Computed values

Nb3Br8, neutral V_Nb center in a sheet, 33-atom host supercell, Br-rich regime / DFT-PBEsol / formation energy: -2.27 eV
MgZn7SeTe7 in Cm, neutral V_Te center (site 7 of 7), 32-atom host supercell, chemical potentials taken from the elemental phases / hybrid DFT (HSE06) (remark: doubtful: it includes the strain energy of another functional's geometry) / formation energy: 3.34 eV